Simulation summary

At the DFT (PBE) level, the (100) face of Ge₄Si (space group C2/m) (11.6 Å thick hydrogen-passivated film) shows a z_max − z_min of the non-H nuclei in the slab of 10.40 Å and a minimum pair distance r_min (H atoms omitted) of 2.419 Å.
At the r2SCAN meta-GGA level, the (110) face of zinc-blende CSn (space group F4̄3m) (7.1 Å thick hydrogen-passivated film) shows a z_max − z_min of the non-H nuclei in the slab of 5.348 Å and a minimum pair distance r_min (H atoms omitted) of 2.164 Å.